Calculated properties

[r2SCAN] amorphous In-Zn-O with In:Zn = 1:5, O atom (bonded to 2 In and 2 Zn; 3.23 Å from the defect) at an O vacancy holding one H (charge +1; as H on metal; the missing O was bonded to 1 In and 3 Zn; nearest metals Zn at 2.1 Å, Zn at 2.2 Å, Zn at 2.4 Å, In at 2.4 Å and Zn at 3.1 Å) (remark: such values missed their lab check; a learned potential made the glass; the sign means little, as η is near 1): NQCC C_Q for ¹⁷O = 4.32 MHz, EFG asymmetry parameter η = 0.93
[HSE06] m-HfO2, Ti_Hf–Al_Hf center, charge 0, spin 1/2, about C1 symmetry, nucleus: Ti with 7 O at 1.89 to 2.31 Å, part of the defect, 2.24 Å from the atom with the most spin (remark: transition-metal guests' couplings missed their lab check; a lower, rearranged state exists): ⁴⁷Ti hyperfine matrix eigenvalue with the smallest absolute value = 2.08 MHz, principal titanium-47 hyperfine parameter of intermediate magnitude = 2.34 MHz, ⁴⁷Ti principal hyperfine coupling constant (largest in magnitude) = 2.47 MHz, core-polarization contribution to the ⁴⁷Ti isotropic hyperfine coupling = -1.06 MHz
[HSE06] luzonite Ga3AlAs4, Fe_i, an ordered alloy (remark: a lower state may be missing; this method missed its lab check): lowest thermodynamically stable charge state = 0.00 e
[HSE06 + transition-state theory with r2SCAN prefactors] interstitial H in amorphous In-Sn oxide (In:Sn = 5:1), mean over samples (remark: a learned potential made the glass; the activation energy is too high, to judge by measurements on In-Ga-Zn oxides): log10 D (cm²/s) at 100 °C, q = +1 = -19.3, log10 D (cm²/s) at 200 °C, q = +1 = -15.6, log10 D (cm²/s) at 300 °C, q = +1 = -13.1, log10 D (cm²/s) at 400 °C, q = +1 = -11.4